Calculated properties

Q: What does PBEsol give for tetragonal MnPt3Ni12 in No. 123?
A: The volume is 11 Å³ per atom.

Task: estimate the r2SCAN+SOC result for hexagonal ZrGe2 in No. 180.
Answer: density of states within about 0.2 eV of the Fermi level 0.389 states/eV per atom

Q: What does SCAN give for NiAgCu2 in P2/m (-1% biaxial strain in the (100) plane)?
A: The density of states within about 0.2 eV of the Fermi level is 0.491 states/eV per atom, the mean Fermi velocity is 5.204 10⁵ m/s, the energy relative to the unstrained cell is 3.555 meV/atom and the mean in-plane stress, positive in tension is -3.439 GPa.

Q: What does PBEsol give for Ir3Rh3Pt2Al8 in C2/m?
A: The volume is 14 Å³ per atom.

Task: estimate the LDA result for C14H24N2NiO15P4 in C2/c.
Answer: net moment 0.0 μB per atom

Q: What does PBEsol give for tetragonal La2CrAlO6 in No. 123 (remark: not the ground state)?
A: The elastic constant C33 is 398.6 GPa, the elastic constant C44 is 116.4 GPa, the largest spin moment on one atom is 2.322 μB, the Poisson's ratio (Hill average) is 0.248, the longitudinal speed of sound in a polycrystal is 7.413 km/s and the transverse speed of sound in a polycrystal is 4.291 km/s.

Q: What does PBEsol give for hexagonal ZrAgGa in No. 194 (at the lattice parameters of ZrCuGa)?
A: The theoretical band gap is 0.0 eV.

Task: estimate the LDA result for K2Se5 in C2/m.
Answer: mean electron mass 0.45 electron masses